{"compound": "the Rh adatom on Al-terminated CsCl-type RhAl(210)", "system": "ideal cut, lowest-energy termination", "method": "PBEsol + transition-state theory with r2SCAN vibrations", "remark": "the same calculation in r2SCAN missed its lab check on pure metals' adatoms", "log10[D_d (cm²/s)] along [001] at T = 300 °C": -15.1, "base-10 logarithm of the surface mass-transport coefficient δD in cm³ s⁻¹ in the [001] direction at 100 °C, stoichiometric material": -38.5, "base-10 logarithm of the surface mass-transport coefficient δD in cm³ s⁻¹ in the [001] direction at 300 °C, stoichiometric material": -28.3, "base-10 logarithm of the surface mass-transport coefficient δD in cm³ s⁻¹ in the [001] direction at 400 °C, stoichiometric material": -25.4}
{"compound": "non-crystalline SiO2 with 4.1 surface OH groups per square nanometer", "system": "reaction O-H* + MoF6 → O-MoF5* + HF at a full inhibitor layer of trimethoxy(propyl)silane (bound by Si(nPr)(OMe)3 + H* → SiC5H13O2* + CH4O; 2.8 per nm²), less one molecule per cell,, slab cell with a surface area of 1.45 nm²", "method": "r2SCAN+rVV10", "remark": "not checked against measurements; one patch of a glass that a learned potential made; the slab has a lower form", "E_TS − E(separated reactants) [eV]": 0.36, "activation barrier from the adsorbed state [eV]": 0.93, "ΔE, separated reactants → adsorbed products [eV]": -0.10, "ΔE_rxn (separated reactants → separated products) [eV]": -0.12}
{"compound": "shorted SrVO3(001)/PbTiO3(001)/SrVO3(001) MFM stack (tetragonal P4mm ferroelectric, SrO electrode termination)", "system": "17 cation layers, TiO2-terminated, cubic perovskite SrVO3 strained to match the film, abrupt interfaces, single domain", "method": "RPBE on r2SCAN+rVV10 geometries", "remark": "the same calculation in r2SCAN+rVV10 missed its lab check; sensitive to spin; carriers spilled into the film in r2SCAN+rVV10, so barriers and fields reflect a pinned band edge, not the interface; includes any change in the interface's bonding", "switching-induced shift of the electron injection barrier (P away from minus toward the electrode) [eV]": 1.21}
{"compound": "zinc-blende InP", "space_group": "F-43m", "system": "Si on P's site, net spin 1 μB at charge 0 and 0 μB at charge -1", "method": "HSE", "remark": "such energies were too low in their lab check", "vertical transition energy for radiative electron capture, initial charge state 0 [eV]": 0.99, "optical ionization energy (vertical) for hole detrapping from charge 0 [eV]": 0.36}
{"compound": "clean (0001) surface of ruthenium", "system": "Cl atom (bonded to 3 Ru of the surface) of reacted ClF3 (split into Cl (on Ru) and 3 × F (on Ru)), adsorption density 0.99 nm⁻²", "method": "r2SCAN+rVV10", "remark": "other products may be lower", "shortest Cl(adsorbate)–Ru(surface) bond length [Å]": 2.45, "longest Cl–Ru(surf) bond length [Å]": 2.48, "vertical position with respect to the top non-H surface atom prior to adsorption [Å]": 1.9}
{"compound": "sphalerite (zinc sulfide)", "system": "Cu_Zn, most favourable atomic arrangement for each defect charge", "method": "r²SCAN", "remark": "not checked against measurements", "diagonal component of the isotropic elastic dipole tensor, P_11 = P_22 = P_33 (charge state -1, E_F at VBM, positive for lattice expansion) [eV]": -2.5}
{"compound": "AlN(0001), with NH2 on three in four of the top Al atoms and NH3 on the rest, carrying the product of N-H* + MoO2Cl2 → N-MoO2Cl* + HCl", "system": "H2 adsorbed, 1.00 nm² cell", "method": "transition-state theory on rev-vdW-DF2//r2SCAN+rVV10", "remark": "not checked against measurements; the polar slab has an unscreened field; the precursor's own reaction is doubtful; the reference surface relaxed to a lower form", "150 °C rate constant for desorption as the intact molecule, as log10(k/s⁻¹)": 12.6, "250 °C rate constant for desorption as the intact molecule, as log10(k/s⁻¹)": 12.6, "350 °C rate constant for desorption as the intact molecule, as log10(k/s⁻¹)": 12.6, "450 °C rate constant for desorption as the intact molecule, as log10(k/s⁻¹)": 12.5}
{"compound": "(0001)-oriented wurtzite Al0.67Sc0.33N between short-circuited silicon-terminated CoSi2(111) electrodes", "system": "8 cation planes thick, ordered alloy with zigzag chains of the rarer cation, fluorite-type CoSi2 strained to fit the film, abrupt single-domain model, planes counted from the interface that the polarization points away from", "method": "r2SCAN+rVV10", "remark": "not checked against measurements; an electrode reconstructed", "average cation Bader charge in cation layer 7 [e]": 2.23, "average cation Bader charge in cation layer 8 [e]": 2.15}
{"compound": "the Ni vacancy on Ni-terminated δ-Ni2Si(100)", "system": "ideal cut, lowest-energy termination", "method": "GGA-PBEsol", "remark": "the same calculation in r2SCAN missed its lab check on pure metals' adatoms; a lower path may exist", "diffusion barrier E_m perpendicular to [010] [eV]": 2.06}
{"compound": "gas-phase dissociation SiEt3Cl → SiEt3 + Cl", "method": "B2GP-PLYP-D3(BJ)//ωB97X-D3(BJ)", "remark": "not checked against measurements", "dissociation energy at 0 K [eV]": 5.03}
{"compound": "Al3Sc (scandium trialuminide)", "space_group": "Pm-3m, #221", "system": "isolated 0.72 nm thick (110) slab, thickness 5 atomic layers, two Al-terminated surfaces, plus an ordered top-side H adlayer, areal density 4.2 at./nm², T = 300 K, I ∥ [001]", "method": "RPBE on rescaled r2SCAN geometries", "remark": "not checked against measurements", "ballistic conductance per unit width at E − E_F = -0.2 eV [G₀/nm]": 5.72, "ballistic conductance per unit width at E − E_F = -0.1 eV [G₀/nm]": 6.20, "ballistic conductance per unit width at E − E_F = +0.1 eV [G₀/nm]": 6.70, "ballistic conductance per unit width at E − E_F = +0.2 eV [G₀/nm]": 6.51}
{"compound": "Mo self-diffusion along the coincidence interface of Mo(110) with bcc Ta(110)", "system": "9:8 surface cells in registry, relative rotation 19.5°, tantalum strained by 1.1% and 1.1%", "method": "RPBE", "remark": "the same calculation in r2SCAN missed its lab check; an idealized interface; metastable, as the host can rebuild around the defect; the defect probably lies lower away from the interface; an atom of the conductor has entered the other material", "Mo self-interstitial atom formation energy [eV]": 7.63}